Calculated properties

According to MACE-MPA-0 (machine-learned potential), ZrCoGe (Pnma) (+1% biaxial strain in the (001) plane, other dimensions held) has a total energy per atom referenced to zero strain of 3.531 meV per atom and a mean in-plane stress (negative in compression) of 3.537 GPa.